Simulation summary

1. Ta substituting for Sc at the Σ3 (112)[1-10] symmetric tilt grain boundary in L12 Al3Sc, 0.61 solute atoms per nm²: DFT-r2SCAN (remark: not checked against measurements) segregation energy from the same sort of site in bulk Al3Sc (negative if bound) (most stable site) -0.69 eV